Simulation summary

| formula | case | theory | remark | Hf 4f7/2 core ionization energy (relative to the vacuum level of the surface with no adsorbate, calibrated using one experimental peak) [eV] |
|---|---|---|---|---|
| F-terminated amorphous HfO$_2$ (6.7 F nm⁻²) | surface Hf atom (bonded to 4 O and 2 F, and to O of the adsorbate; 3.3 Å below the adsorbate-free surface's top heavy atom) beside intact adsorbed H2O2, θ = 0.84 nm⁻² | r2SCAN ΔSCF on r2SCAN+rVV10 geometries | its lab check passed, but had no case like this; one small patch, and a learned potential made the glass; the surface is metastable, as it has a lower form; its calibration, in a metal, may not carry over; a bond of the surface opens; less sure for a transition metal in a compound | 22.71 |